Calculated properties

| Crystal | Symmetry | Method | Result |
|---|---|---|---|
| CrSn2F6 | C2/c | r2SCAN+U+rVV10 | mean Bader basin volume (Cr) 10.4 Å³; mean Bader basin volume (Sn) 20.4 Å³; mean Bader basin volume (F) 13.4 Å³ |
| orthorhombic Ir3Mg2Ti | #65 | r²SCAN | mean Bader basin volume (Mg) 4.8 Å³; mean Bader basin volume (Ti) 8.5 Å³; mean Bader basin volume (Ir) 23.3 Å³ |
| hexagonal Ca3N3Ru | #176 | r²SCAN | mean Bader basin volume (Ca) 13.4 Å³; mean Bader basin volume (Ru) 20.4 Å³; mean Bader basin volume (N) 18.2 Å³ |
| hcp Pt | #194 | r²SCAN | mean Bader basin volume (Pt) 15.4 Å³ |
| rhombohedral Gd2Zn17 | #166 | r²SCAN | mean Bader basin volume (Gd) 18.4 Å³; mean Bader basin volume (Zn) 15.2 Å³ |
| monoclinic CsHgS2Tl | #13 | r2SCAN+rVV10 | mean Bader basin volume (Cs) 39.0 Å³; mean Bader basin volume (Tl) 29.2 Å³; mean Bader basin volume (Hg) 24.8 Å³; mean Bader basin volume (S) 32.5 Å³ |
| rhombohedral C18H6Mg3O12 | #148 | r2SCAN+rVV10 | mean Bader basin volume (Mg) 4.6 Å³; mean Bader basin volume (H) 5.2 Å³; mean Bader basin volume (C) 8.1 Å³; mean Bader basin volume (O) 15.1 Å³ |
| Au6Ga2Sn | C2/m | r²SCAN | mean Bader basin volume (Au) 21.5 Å³; mean Bader basin volume (Ga) 13.0 Å³; mean Bader basin volume (Sn) 18.1 Å³ |